gaseous Ru(MeCp)H, name: hydrido(methylcyclopentadienyl)ruthenium
functional: B2GP-PLYP-D3(BJ)//ωB97X-D3(BJ)
remark: not checked against measurements
first vertical ionization energy: 7.32 eV
AIE: 7.00 eV
electron affinity at the fixed neutral geometry: 0.38 eV

gas-phase reaction [Cu(OtBu)]2 → 2 Cu(OtBu)
functional: PBE0-D3(BJ)
remark: not checked against measurements
298 K dissociation enthalpy: 224.5 kJ/mol
reaction entropy change at 298 K, 1 bar: 190 J/(mol K)

gas-phase dissociation CoCp(CO)2⁺ → CoCp(CO)⁺ + CO
functional: ωB97M-V//ωB97X-D3(BJ)
remark: not checked against measurements; unsure, as CCSD(T) disagrees; the double hybrid and the other functionals disagree; may be wrong, to judge by measurements; a ground state's spin is unsure
dissociation energy at 0 K: 1.45 eV

rutile GeO2 (P42/mnm), S on O's site, neutral
functional: r²SCAN
S–Ge distance to the 3 nearest Ge neighbors: 2.13 Å
spring constant along the S–Ge axis for each of the 3 nearest Ge atoms: 16.8 eV/Å²

oxidation by aqueous Cl2 of the Si–Si bond in silicon modeled as a Si(OH)3–SiH3 cluster, microsolvated by 3 additional waters, 1 mol/L etchant, concerted oxidation
functional: PBE0-D3(BJ)/SMD//B3LYP-D4
remark: this method missed its lab check; the change with temperature is unreliable
log10 of the per-bond transition state theory rate in s⁻¹ at 80 °C in 1 M etchant: 2.4

the reaction SiH3* → SiH2* + H* on Si-terminated PtSi(011) (axes b < a < c)
functional: r2SCAN+rVV10//rev-vdW-DF2
remark: the same calculation in rev-vdW-DF2 missed its lab check; the saddle has no imaginary mode on a rigid slab
activation energy from the adsorbed reactant: 0.74 eV

monoclinic HfO2 (P21/c), Au on Hf's site, net spin 1 μB at charge -4 and 0 μB at charge -5
functional: HSE06
remark: it has rearranged away from the named sites; one charge is never the lowest (negative U); an unsure charge correction; such barriers missed their lab check, and real ones can be far lower
classical activation energy for electron capture at charge -4, from the CC diagram: 0.00 eV
electron capture barrier from Marcus theory (initial charge state -4): 0.01 eV

amorphous SiO2 with 4.1 OH/nm², reaction [CHO2]* + Ru(tmm)(CO)3 → [CHO2]Ru(tmm)(CO)2* + CO (Ru(tmm)(CO)3 = tricarbonyl(trimethylenemethane)ruthenium) at a full inhibitor layer of HCOOH (bound by HCOOH + OH* → CHO2* + H2O; 4.1 per nm²), 1.45 nm² supercell
functional: HSE06-D3(BJ)//r2SCAN+rVV10
remark: not checked against measurements; one patch of a glass that a learned potential made; the separated products may be too high; the slab has a lower form
ΔE_r for non-interacting reactants going to non-interacting products: 1.22 eV